crystal & space group & system & method & remark & substitution energy [eV] \\
\hline
magnesium lanthanum rhodium germanide MgLaRhGe2 & I-4m2 & substitutional Ba on the La site, 1 in 5 & MACE-MPA-0 (machine-learned potential) & - & 1.46 \\
GeSe2 & I-42d & substitutional S on the Se site, 1 in 32 & DFT-LDA & doubtful: it includes the strain energy of another functional's geometry & -0.32 \\